| crystal | case | theory | remark | ⁶⁹Ga quadrupolar coupling constant C_Q [MHz] | quadrupolar asymmetry parameter η_Q | spin density integrated over the atom's Voronoi cell [electrons] | s-orbital spin population in the atom's PAW sphere [electrons] | PAW-sphere p spin population of the atom [electrons] | integrated d spin density inside the atomic PAW sphere [electrons] |
|---|---|---|---|---|---|---|---|---|---|
| GaN | beryllium–iron complex (Be_Ga–Fe_Ga), charge 0, spin 3, about C1 symmetry, nucleus: Ga with 4 N at 1.93 to 1.95 Å, 4.5 Å from the atom with the most spin | hybrid DFT (HSE06) | a state with opposed spins is lower; not HSE06's ground state | 14.2 | 0.21 | -0.005 | -0.005 | -0.011 | 0.009 |